[GGA-PBEsol] Ru2W5MoC2N2 in C2, monoclinic: polycrystalline longitudinal elastic wave velocity v_l = 5.841 km s⁻¹, polycrystalline shear wave velocity = 2.970 km s⁻¹, elastic-constant Debye temperature T_D = 434.7 K
[GGA-PBEsol] ZnMgSi2P4 in I-4, tetragonal: polycrystalline longitudinal elastic wave velocity v_l = 7.020 km s⁻¹, polycrystalline shear wave velocity = 3.837 km s⁻¹, elastic-constant Debye temperature T_D = 471.3 K
[GGA-PBEsol] Mg3CdPt4In4 in P-43m: polycrystalline longitudinal elastic wave velocity v_l = 3.526 km s⁻¹, polycrystalline shear wave velocity = 1.349 km s⁻¹, elastic-constant Debye temperature T_D = 165.2 K
[PET-OMAD-S (machine-learned potential)] half-Heusler IrHfSb in F-43m, cubic: polycrystalline longitudinal elastic wave velocity v_l = 4.221 km s⁻¹, polycrystalline shear wave velocity = 2.031 km s⁻¹, elastic-constant Debye temperature T_D = 248.2 K
[GGA-PBEsol] Ca-Mg-Cd-Al compound Ca6Mg3CdAl2 in I4mm, tetragonal: polycrystalline longitudinal elastic wave velocity v_l = 4.739 km s⁻¹, polycrystalline shear wave velocity = 2.641 km s⁻¹, elastic-constant Debye temperature T_D = 289.6 K
[GGA-PBEsol] Ba3SrLi3AgAs4 in Cm: polycrystalline longitudinal elastic wave velocity v_l = 4.084 km s⁻¹, polycrystalline shear wave velocity = 2.470 km s⁻¹, elastic-constant Debye temperature T_D = 275.7 K
[GGA-PBEsol] Fe-Zn-Cu compound FeZn2Cu in P4/mmm, tetragonal: polycrystalline longitudinal elastic wave velocity v_l = 5.064 km s⁻¹, polycrystalline shear wave velocity = 2.522 km s⁻¹, elastic-constant Debye temperature T_D = 367.2 K
[GGA-PBEsol] LaAu2Pt3 in Cmmm: polycrystalline longitudinal elastic wave velocity v_l = 3.911 km s⁻¹, polycrystalline shear wave velocity = 1.923 km s⁻¹, elastic-constant Debye temperature T_D = 240.3 K
[GFN1-xTB (tight binding)] InB3N4 in P-43m: polycrystalline longitudinal elastic wave velocity v_l = 8.970 km s⁻¹, polycrystalline shear wave velocity = 4.900 km s⁻¹, elastic-constant Debye temperature T_D = 806.8 K
[r²SCAN] SrEuIr4Ge4 (strontium europium iridium germanide) in Cmmm, orthorhombic: polycrystalline longitudinal elastic wave velocity v_l = 4.334 km s⁻¹, polycrystalline shear wave velocity = 2.579 km s⁻¹, elastic-constant Debye temperature T_D = 320.4 K
[GGA-PBEsol] Ta-Nb-W-Zn compound TaNbWZn in I4/mmm, tetragonal: polycrystalline longitudinal elastic wave velocity v_l = 4.937 km s⁻¹, polycrystalline shear wave velocity = 2.625 km s⁻¹, elastic-constant Debye temperature T_D = 345.8 K
[GGA-PBEsol] V-Zn-Al-Ga compound V3Zn6AlGa2 in C2/m, monoclinic: polycrystalline longitudinal elastic wave velocity v_l = 5.869 km s⁻¹, polycrystalline shear wave velocity = 3.440 km s⁻¹, elastic-constant Debye temperature T_D = 476.8 K